Task: estimate the DFT (r2SCAN) result for intermetallic Ti4Nb3In in P4/mmm.
Answer: orbital-resolved DOS at E_F for Ti 3d (eV⁻¹ per Ti atom) 0.97, orbital-resolved DOS at E_F for Nb 4d (eV⁻¹ per Nb atom) 1.01, orbital-resolved DOS at E_F for In 5s (eV⁻¹ per In atom) 0.038 and orbital-resolved DOS at E_F for In 5p (eV⁻¹ per In atom) 0.29

Task: estimate the DFT (r2SCAN) result for intermetallic CaAgIn3 in P21/m.
Answer: orbital-resolved DOS at E_F for Ca 3d (eV⁻¹ per Ca atom) 0.33, orbital-resolved DOS at E_F for Ag 4d (eV⁻¹ per Ag atom) 0.042, orbital-resolved DOS at E_F for In 5s (eV⁻¹ per In atom) 0.067 and orbital-resolved DOS at E_F for In 5p (eV⁻¹ per In atom) 0.31

Task: estimate the DFT (r2SCAN) result for intermetallic W2Cr3Mn in R-3m.
Answer: orbital-resolved DOS at E_F for W 5d (eV⁻¹ per W atom) 0.70, orbital-resolved DOS at E_F for Cr 3d (eV⁻¹ per Cr atom) 0.80 and orbital-resolved DOS at E_F for Mn 3d (eV⁻¹ per Mn atom) 0.79

Task: estimate the r2SCAN+rVV10 result for AgMnP2Se6 in C2.
Answer: orbital-resolved DOS at E_F for Ag 4d (eV⁻¹ per Ag atom) 0.23, orbital-resolved DOS at E_F for Mn 3d (eV⁻¹ per Mn atom) 0.61, orbital-resolved DOS at E_F for P 3p (eV⁻¹ per P atom) 0.022 and orbital-resolved DOS at E_F for Se 4p (eV⁻¹ per Se atom) 0.48

Task: estimate the DFT (r2SCAN) result for intermetallic Ti2Ir3Pt3 in Pmmm.
Answer: orbital-resolved DOS at E_F for Ti 3d (eV⁻¹ per Ti atom) 0.20, orbital-resolved DOS at E_F for Ir 5d (eV⁻¹ per Ir atom) 0.56 and orbital-resolved DOS at E_F for Pt 5d (eV⁻¹ per Pt atom) 0.37

Q: What does DFT (r2SCAN) give for intermetallic Ca2Pt2AlSn3 in Cm?
A: The orbital-resolved DOS at E_F for Ca 3d (eV⁻¹ per Ca atom) is 0.23, the orbital-resolved DOS at E_F for Pt 5d (eV⁻¹ per Pt atom) is 0.15, the orbital-resolved DOS at E_F for Al 3p (eV⁻¹ per Al atom) is 0.21, the orbital-resolved DOS at E_F for Sn 5s (eV⁻¹ per Sn atom) is 0.062 and the orbital-resolved DOS at E_F for Sn 5p (eV⁻¹ per Sn atom) is 0.26.

Task: estimate the DFT (r2SCAN) result for intermetallic Sc3Pt3Zn in Cmcm.
Answer: orbital-resolved DOS at E_F for Sc 3d (eV⁻¹ per Sc atom) 0.85, orbital-resolved DOS at E_F for Pt 5d (eV⁻¹ per Pt atom) 0.14 and orbital-resolved DOS at E_F for Zn 3d (eV⁻¹ per Zn atom) 0.008

Task: estimate the DFT (r2SCAN) result for the barium calcium zinc germanide Ba2CaZn3Ge4 in P-4m2.
Answer: orbital-resolved DOS at E_F for Ba 5d (eV⁻¹ per Ba atom) 0.26, orbital-resolved DOS at E_F for Ca 3d (eV⁻¹ per Ca atom) 0.34, orbital-resolved DOS at E_F for Zn 3d (eV⁻¹ per Zn atom) 0.017, orbital-resolved DOS at E_F for Ge 4s (eV⁻¹ per Ge atom) 0.030 and orbital-resolved DOS at E_F for Ge 4p (eV⁻¹ per Ge atom) 0.55

Task: estimate the DFT (r2SCAN) result for In2Ir2RuSnY3 in Amm2.
Answer: orbital-resolved DOS at E_F for Y 4d (eV⁻¹ per Y atom) 0.64, orbital-resolved DOS at E_F for Ru 4d (eV⁻¹ per Ru atom) 1.01, orbital-resolved DOS at E_F for Ir 5d (eV⁻¹ per Ir atom) 0.40, orbital-resolved DOS at E_F for In 5s (eV⁻¹ per In atom) 0.044, orbital-resolved DOS at E_F for In 5p (eV⁻¹ per In atom) 0.58 and orbital-resolved DOS at E_F for Sn 5s (eV⁻¹ per Sn atom) 0.042

Task: estimate the DFT (r2SCAN) result for intermetallic CaAgAl in Imma.
Answer: orbital-resolved DOS at E_F for Ca 3d (eV⁻¹ per Ca atom) 0.48, orbital-resolved DOS at E_F for Ag 4d (eV⁻¹ per Ag atom) 0.050 and orbital-resolved DOS at E_F for Al 3p (eV⁻¹ per Al atom) 0.43

Q: What does DFT (r2SCAN) give for intermetallic Ba2Pd2In in Fdd2?
A: The orbital-resolved DOS at E_F for Ba 5d (eV⁻¹ per Ba atom) is 0.55, the orbital-resolved DOS at E_F for Pd 4d (eV⁻¹ per Pd atom) is 0.29, the orbital-resolved DOS at E_F for In 5s (eV⁻¹ per In atom) is 0.042 and the orbital-resolved DOS at E_F for In 5p (eV⁻¹ per In atom) is 1.30.

Q: What does r2SCAN+rVV10 give for the neptunium antimonide NpSb in P4/mmm?
A: The orbital-resolved DOS at E_F for Np 6d (eV⁻¹ per Np atom) is 0.54, the orbital-resolved DOS at E_F for Np 5f (eV⁻¹ per Np atom) is 0.56, the orbital-resolved DOS at E_F for Sb 5s (eV⁻¹ per Sb atom) is 0.017 and the orbital-resolved DOS at E_F for Sb 5p (eV⁻¹ per Sb atom) is 0.23.

Task: estimate the DFT (r2SCAN) result for intermetallic Ti9NbAl2 in P4/mmm.
Answer: orbital-resolved DOS at E_F for Ti 3d (eV⁻¹ per Ti atom) 1.20, orbital-resolved DOS at E_F for Nb 4d (eV⁻¹ per Nb atom) 0.96 and orbital-resolved DOS at E_F for Al 3p (eV⁻¹ per Al atom) 0.28

Task: estimate the DFT (r2SCAN) result for MgRhPt2B in P4/mmm.
Answer: orbital-resolved DOS at E_F for Rh 4d (eV⁻¹ per Rh atom) 0.16, orbital-resolved DOS at E_F for Pt 5d (eV⁻¹ per Pt atom) 0.060 and orbital-resolved DOS at E_F for B 2p (eV⁻¹ per B atom) 0.008

Q: What does DFT (r2SCAN) give for CaMgRhIn3 in Pmma?
A: The orbital-resolved DOS at E_F for Ca 3d (eV⁻¹ per Ca atom) is 0.27, the orbital-resolved DOS at E_F for Rh 4d (eV⁻¹ per Rh atom) is 0.35, the orbital-resolved DOS at E_F for In 5s (eV⁻¹ per In atom) is 0.036 and the orbital-resolved DOS at E_F for In 5p (eV⁻¹ per In atom) is 0.41.

Q: What does DFT (r2SCAN) give for LaMgIr in P-62m?
A: The orbital-resolved DOS at E_F for La 5d (eV⁻¹ per La atom) is 0.77, the orbital-resolved DOS at E_F for La 4f (eV⁻¹ per La atom) is 0.070 and the orbital-resolved DOS at E_F for Ir 5d (eV⁻¹ per Ir atom) is 0.26.

Q: What does r2SCAN+U give for the aluminum chromium titanium oxide AlCrTiO6 in P42nm?
A: The orbital-resolved DOS at E_F for Al 3p (eV⁻¹ per Al atom) is 0.006, the orbital-resolved DOS at E_F for Cr 3d (eV⁻¹ per Cr atom) is 0.21, the orbital-resolved DOS at E_F for Ti 3d (eV⁻¹ per Ti atom) is 0.013 and the orbital-resolved DOS at E_F for O 2p (eV⁻¹ per O atom) is 0.030.

Q: What does DFT (r2SCAN) give for YMnS3 in Pnma?
A: The orbital-resolved DOS at E_F for Y 4d (eV⁻¹ per Y atom) is 0.026, the orbital-resolved DOS at E_F for Mn 3d (eV⁻¹ per Mn atom) is 0.17 and the orbital-resolved DOS at E_F for S 3p (eV⁻¹ per S atom) is 0.10.

Q: What does DFT (r2SCAN) give for the magnesium platinum silicide MgPtSi in Pnma?
A: The orbital-resolved DOS at E_F for Pt 5d (eV⁻¹ per Pt atom) is 0.22 and the orbital-resolved DOS at E_F for Si 3p (eV⁻¹ per Si atom) is 0.39.

Task: estimate the DFT (r2SCAN) result for intermetallic Ta2Ni5 in Ibam.
Answer: orbital-resolved DOS at E_F for Ta 5d (eV⁻¹ per Ta atom) 1.15 and orbital-resolved DOS at E_F for Ni 3d (eV⁻¹ per Ni atom) 0.68

Q: What does DFT (r2SCAN) give for the strontium lanthanum copper silicide SrLaCuSi3 in Fmmm?
A: The orbital-resolved DOS at E_F for Sr 4d (eV⁻¹ per Sr atom) is 0.37, the orbital-resolved DOS at E_F for La 5d (eV⁻¹ per La atom) is 1.09, the orbital-resolved DOS at E_F for La 4f (eV⁻¹ per La atom) is 0.055, the orbital-resolved DOS at E_F for Cu 3d (eV⁻¹ per Cu atom) is 0.10 and the orbital-resolved DOS at E_F for Si 3p (eV⁻¹ per Si atom) is 0.20.

Q: What does DFT (r2SCAN) give for intermetallic ScMg3Ag4 in P4/mmm?
A: The orbital-resolved DOS at E_F for Sc 3d (eV⁻¹ per Sc atom) is 1.38 and the orbital-resolved DOS at E_F for Ag 4d (eV⁻¹ per Ag atom) is 0.042.

Task: estimate the DFT (r2SCAN) result for the calcium vanadium nickel phosphide CaVNiP2 in I-4m2.
Answer: orbital-resolved DOS at E_F for Ca 3d (eV⁻¹ per Ca atom) 0.12, orbital-resolved DOS at E_F for V 3d (eV⁻¹ per V atom) 0.78, orbital-resolved DOS at E_F for Ni 3d (eV⁻¹ per Ni atom) 0.29 and orbital-resolved DOS at E_F for P 3p (eV⁻¹ per P atom) 0.12

Task: estimate the r2SCAN+rVV10 result for intermetallic Sr3AgGa in Cmcm.
Answer: orbital-resolved DOS at E_F for Sr 4d (eV⁻¹ per Sr atom) 0.63, orbital-resolved DOS at E_F for Ag 4d (eV⁻¹ per Ag atom) 0.060, orbital-resolved DOS at E_F for Ga 4s (eV⁻¹ per Ga atom) 0.017 and orbital-resolved DOS at E_F for Ga 4p (eV⁻¹ per Ga atom) 1.07

Q: What does DFT (r2SCAN) give for SSb3Zr5 in P63/mcm?
A: The orbital-resolved DOS at E_F for Zr 4d (eV⁻¹ per Zr atom) is 0.76, the orbital-resolved DOS at E_F for Sb 5s (eV⁻¹ per Sb atom) is 0.014, the orbital-resolved DOS at E_F for Sb 5p (eV⁻¹ per Sb atom) is 0.097 and the orbital-resolved DOS at E_F for S 3p (eV⁻¹ per S atom) is 0.081.

Task: estimate the DFT (r2SCAN) result for NbCrB4 in Immm.
Answer: orbital-resolved DOS at E_F for Nb 4d (eV⁻¹ per Nb atom) 0.42, orbital-resolved DOS at E_F for Cr 3d (eV⁻¹ per Cr atom) 0.85 and orbital-resolved DOS at E_F for B 2p (eV⁻¹ per B atom) 0.072

Task: estimate the DFT (r2SCAN) result for intermetallic Ta3VMo8 in Immm.
Answer: orbital-resolved DOS at E_F for Ta 5d (eV⁻¹ per Ta atom) 0.30, orbital-resolved DOS at E_F for V 3d (eV⁻¹ per V atom) 0.58 and orbital-resolved DOS at E_F for Mo 4d (eV⁻¹ per Mo atom) 0.31

Task: estimate the DFT (r2SCAN) result for intermetallic HfAu4Al3 in R-3m.
Answer: orbital-resolved DOS at E_F for Hf 5d (eV⁻¹ per Hf atom) 0.67, orbital-resolved DOS at E_F for Au 5d (eV⁻¹ per Au atom) 0.077 and orbital-resolved DOS at E_F for Al 3p (eV⁻¹ per Al atom) 0.25

Task: estimate the DFT (r2SCAN) result for intermetallic Pt2CuSn in P4/mmm.
Answer: orbital-resolved DOS at E_F for Pt 5d (eV⁻¹ per Pt atom) 0.21, orbital-resolved DOS at E_F for Cu 3d (eV⁻¹ per Cu atom) 0.15, orbital-resolved DOS at E_F for Sn 5s (eV⁻¹ per Sn atom) 0.048 and orbital-resolved DOS at E_F for Sn 5p (eV⁻¹ per Sn atom) 0.36

Task: estimate the DFT (r2SCAN) result for the nickel tin antimonide Ni8Sn2Sb in Immm.
Answer: orbital-resolved DOS at E_F for Ni 3d (eV⁻¹ per Ni atom) 0.66, orbital-resolved DOS at E_F for Sn 5s (eV⁻¹ per Sn atom) 0.050, orbital-resolved DOS at E_F for Sn 5p (eV⁻¹ per Sn atom) 0.27, orbital-resolved DOS at E_F for Sb 5s (eV⁻¹ per Sb atom) 0.038 and orbital-resolved DOS at E_F for Sb 5p (eV⁻¹ per Sb atom) 0.30

Q: What does DFT (r2SCAN) give for intermetallic Y2Pt2Cu in Immm?
A: The orbital-resolved DOS at E_F for Y 4d (eV⁻¹ per Y atom) is 0.68, the orbital-resolved DOS at E_F for Pt 5d (eV⁻¹ per Pt atom) is 0.13 and the orbital-resolved DOS at E_F for Cu 3d (eV⁻¹ per Cu atom) is 0.084.

Q: What does DFT (r2SCAN) give for intermetallic Ba3Pd4Ga4 in I-43m?
A: The orbital-resolved DOS at E_F for Ba 5d (eV⁻¹ per Ba atom) is 0.57, the orbital-resolved DOS at E_F for Pd 4d (eV⁻¹ per Pd atom) is 0.18, the orbital-resolved DOS at E_F for Ga 4s (eV⁻¹ per Ga atom) is 0.056 and the orbital-resolved DOS at E_F for Ga 4p (eV⁻¹ per Ga atom) is 0.77.